First-principles data

According to Boltzmann equation in r2SCAN+U, with Sm's mass set to 40.1, Sm2NiPtO6 (P2_1/c) (temperature: 300, grain: 50, mass of: Sm, mass: 40.1) has an average phonon linewidth-to-frequency ratio at 300 K from the r2SCAN+U Boltzmann transport equation with the mass of one element modified of 1.68 %, a fraction of κ_L due to wave-like tunneling at 300 K from the r2SCAN+U Boltzmann transport equation with one element's atomic mass altered of 7.48 %, a ratio of four-phonon to total scattering for heat-transporting modes at T = 300 K in an r2SCAN+U BTE calculation with the mass of one atomic species altered of 6.6 % and a mean free path above which phonons carry half of the heat at 300 K (Boltzmann transport equation, r²SCAN+U, altered mass for one element) of 24.8 nm.
According to Boltzmann equation in r2SCAN+rVV10, with In's mass set to 69.7, indium monotelluride (P6_3/mmc) (temperature: 300, mass of: In, mass: 69.7) has an off-diagonal share of the phonon thermal conductivity at 300 K from r2SCAN Boltzmann transport with one atomic species assigned a different mass of 0.46 %, a four-phonon scattering fraction for heat-carrying modes at 300 K from the Boltzmann transport equation with r2SCAN and an altered atomic mass for one element of 19.8 %, a phonon MFP at 50% κ_L accumulation at 300 K from the r2SCAN BTE with the atomic mass of one element modified of 85.9 nm, a r2SCAN phonon thermal conductivity in the a direction at 300 K from Boltzmann transport theory with one element's mass artificially altered of 8.83 W/m-K, a κ_L along b at 300 K (r2SCAN, phonon BTE, modified mass for one element) of 8.83 W/m-K and a lattice thermal conductivity along the c axis at 300 K (BTE, r2SCAN, one element's mass modified) of 1.37 W/m-K.
According to r2SCAN, CoGa2Al6 (P-62m) has a mean atomic volume of 15.6 Å3/atom.
According to r2SCAN, Ca2Cu3 (Cmcm) has a bulk modulus of 48 GPa.
According to r2SCAN, the (110) TiCr2 surface (Fd-3m) (ISPIN = 1) has an E_surf of 3.29 J/m^2.
According to r2SCAN, harmonic, stannite copper cadmium tin sulfide (I-42m) has a highest frequency in the r²SCAN phonon dispersion of 356 cm^-1, a min. cell-doubling phonon freq. (r2SCAN, imaginary as negative) of 46 cm^-1, an upper bound over lower bound of the lowest forbidden phonon frequency range (DFT-r2SCAN, 1 if there is none) of 1.53, a single-axis r.m.s. atomic displacement √⟨u²⟩ of Sn at T = 0 K (r2SCAN meta-GGA) of 0.0384 Å, an average vibrational frequency of Sn (r2SCAN) of 141 cm^-1 and a mean force constant of Sn (r2SCAN) of 206 N/m.
According to r2SCAN+rVV10, TlSn2Se3 (P-3m1) has a crystallographic density D_x of 6.93 g/cm^3, a formation energy with respect to competing phases of 27 meV atom⁻¹, an E_coh per atom of 3.35 eV/atom and a density of states at the Fermi level of 0.55 per eV per atom.
At the DD-r2SCANH level, ε-vanadyl phosphate (Cc) shows a DD-r²SCANH direct–fundamental gap difference E_g,dir − E_g of 0.03 eV.
At the PBEsol level, SrPd2As2 (I4/mmm) shows a modulus of rigidity of 38 GPa and a modulus of elasticity in tension of 99 GPa.
According to r2SCAN, CuZn2AlTe4 (I-42m) has a κ_L along the highest-κ direction at 300 K (r2SCAN, BTE) of 11.34 W/m-K.
According to r2SCAN+rVV10, Pd5Cd2In (I4/mmm) has a bulk modulus of 152 GPa.
According to Boltzmann equation in r2SCAN, Ca6HfO8 (Fm-3m) has a relative coherence contribution to the lattice thermal conductivity at 300 K (BTE, r2SCAN) of 4.75 %, a lattice thermal conductivity anisotropy ratio κ_max/κ_min at 300 K (BTE, r2SCAN) of 1.00, a minimum principal component of κ_ph(300 K) from the BTE at the r²SCAN level of 7.53 W/m-K, an average relative linewidth ⟨Γ/ω⟩ at 300 K from the r2SCAN phonon Boltzmann equation of 1.76 %, a directionally averaged lattice thermal conductivity κ_L at 300 K from the r2SCAN phonon BTE of 7.53 W/m-K and a mean phonon thermal conductivity κ_ph at 300 K and 20 nm grain size calculated with the r2SCAN functional of 2.81 W/m-K.
At the r2SCAN level, Ti4NbC3N2 (R-3m) shows a theoretical bandgap energy of 0.00 eV.
According to r2SCAN, AsPO5 (P2_12_12_1) has a modulus of rigidity of 76 GPa and a modulus of elasticity in tension of 189 GPa.
At the HSE06 level, Ca2GeO4 (P-3m1) (temperature: 900) shows a HSE06 lattice thermal conductivity κ_lat in the c direction at 900 K from the phonon Boltzmann equation of 2.39 W/m-K.
At the HSE06 level, Ca4Mg3H14 (P-62m) shows a theoretical lowest direct bandgap of 4.29 eV.